Computed values

Calculations on an O_N-H_i pair in beta-silicon nitride (No. 176) (on N bonded to 3 Si at 1.73 Å on average, magnetization 0 μB per cell at charge +2 and 1 μB per cell at charge +1) with hybrid DFT (HSE06) (remark: one charge is never the lowest (negative U); the pair isn't bound at some charges; from an extrapolated curve; such values missed their lab check) yield a relaxation energy (charge +1, from the geometry of charge +2) of 1.92 eV and a Huang Rhys factor (charge +1, from the geometry of charge +2) of 44.
Calculations on a Si_C-F_i pair in 4H-silicon carbide (at the k site of the C sublattice, magnetization 1 μB (charge state +2) and 0 μB (charge state +1), metastable geometry in charge state +1) with DD-r2SCAN (remark: one charge is never the lowest (negative U); such values missed their lab check) yield a relaxation energy (charge +2, from the geometry of charge +1) of 0.57 eV, a Huang Rhys factor (charge +2, from the geometry of charge +1) of 15, an effective phonon energy (charge +2, along the +2/+1 configuration coordinate) of 34 meV, a relaxation energy (charge +1, from the geometry of charge +2) of 0.86 eV, a Huang Rhys factor (charge +1, from the geometry of charge +2) of 18 and an effective phonon energy (charge +1, along the +2/+1 configuration coordinate) of 46 meV.
Calculations on a Pt_i center in α-alumina (total magnetic moment 1 μB for q = -1 and 0 μB for q = -2, metastable configuration at q = -2) with hybrid DFT (HSE06) (remark: one charge is never the lowest (negative U); such values missed their lab check) yield a relaxation energy (charge -1, from the geometry of charge -2) of 1.44 eV, a Huang Rhys factor (charge -1, from the geometry of charge -2) of 44, an effective phonon energy (charge -1, along the -1/-2 configuration coordinate) of 26 meV, a relaxation energy (charge -2, from the geometry of charge -1) of 1.63 eV, a Huang Rhys factor (charge -2, from the geometry of charge -1) of 32 and an effective phonon energy (charge -2, along the -1/-2 configuration coordinate) of 43 meV.
With DFT (r2SCAN), we obtain for a Mn_Ti center in anatase titanium dioxide (No. 141) (total magnetization (μB): 4 for q = -1, 5 for q = -2) (remark: one charge would lose its carrier to a band; such values missed their lab check) a relaxation energy (charge -1, from the geometry of charge -2) of 0.91 eV, a Huang Rhys factor (charge -1, from the geometry of charge -2) of 17, an effective phonon energy (charge -1, along the -1/-2 configuration coordinate) of 47 meV and an effective phonon energy (charge -2, along the -1/-2 configuration coordinate) of 31 meV.
Calculations on a Sb_Ga center in beta-gallium oxide (No. 12) (on Ga bonded to 6 O at 2.00 Å on average, magnetization 1 μB per cell at charge +1 and 0 μB per cell at charge 0) with hybrid DFT (HSE06) (remark: one charge is never the lowest (negative U); such values missed their lab check) yield a relaxation energy (charge +1, from the geometry of charge 0) of 1.22 eV, a Huang Rhys factor (charge +1, from the geometry of charge 0) of 28, an effective phonon energy (charge +1, along the +1/0 configuration coordinate) of 38 meV, a relaxation energy (charge 0, from the geometry of charge +1) of 1.03 eV, a Huang Rhys factor (charge 0, from the geometry of charge +1) of 22 and an effective phonon energy (charge 0, along the +1/0 configuration coordinate) of 39 meV.
With DD-r2SCAN, we obtain for a Ti_Y center in C-type yttrium oxide (on Y bonded to 6 O at 2.28 Å on average, magnetization 0 μB per cell at charge +1 and 1 μB per cell at charge 0) (remark: such values missed their lab check) a relaxation energy (charge +1, from the geometry of charge 0) of 1.32 eV, a Huang Rhys factor (charge +1, from the geometry of charge 0) of 21, an effective phonon energy (charge +1, along the +1/0 configuration coordinate) of 60 meV, a relaxation energy (charge 0, from the geometry of charge +1) of 1.33 eV, a Huang Rhys factor (charge 0, from the geometry of charge +1) of 23 and an effective phonon energy (charge 0, along the +1/0 configuration coordinate) of 55 meV.
With DFT (r2SCAN), we obtain for Co on Mg's site in MgO (Fm-3m) (net spin 1 μB at charge +2 and 0 μB at charge +1) (remark: the spin is unsure; a lower electronic state was found; such values missed their lab check) a relaxation energy (charge +2, from the geometry of charge +1) of 0.84 eV, a Huang Rhys factor (charge +2, from the geometry of charge +1) of 11, an effective phonon energy (charge +2, along the +2/+1 configuration coordinate) of 67 meV, a relaxation energy (charge +1, from the geometry of charge +2) of 0.89 eV, a Huang Rhys factor (charge +1, from the geometry of charge +2) of 12 and an effective phonon energy (charge +1, along the +2/+1 configuration coordinate) of 69 meV.
With HISS, we obtain for an Au_Hf center in ordered Hf0.5Zr0.5O2 (No. 7) (total magnetization (μB): 0 for q = -1, 1 for q = -2) (remark: such values missed their lab check) a relaxation energy (charge -1, from the geometry of charge -2) of 1.43 eV, a Huang Rhys factor (charge -1, from the geometry of charge -2) of 26, an effective phonon energy (charge -1, along the -1/-2 configuration coordinate) of 50 meV, a relaxation energy (charge -2, from the geometry of charge -1) of 1.51 eV, a Huang Rhys factor (charge -2, from the geometry of charge -1) of 31 and an effective phonon energy (charge -2, along the -1/-2 configuration coordinate) of 45 meV.